Calculated properties

| Formula | Space group | Functional | Result |
|---|---|---|---|
| CaPd6Pt3Sr2 | R-3m, #166 | DFT-r2SCAN | n(Pd 4d) per atom summed over filled states 9.4; normalized first moment of the occupied Pd 4d projected density of states about E_F -2.74 eV; n(Pt 5d) per atom summed over filled states 9.2; normalized first moment of the occupied Pt 5d projected density of states about E_F -2.64 eV |
| thallium difluorophosphate | Cmcm, #63 | r²SCAN+rVV10 | n(Tl 6s) per atom summed over filled states 1.9; normalized first moment of the occupied Tl 6s projected density of states about the VBM -2.04 eV; n(Tl 6p) per atom summed over filled states 0.4; normalized first moment of the occupied Tl 6p projected density of states about the VBM -3.55 eV; n(P 3p) per atom summed over filled states 1.1; normalized first moment of the occupied P 3p projected density of states about the VBM -5.22 eV |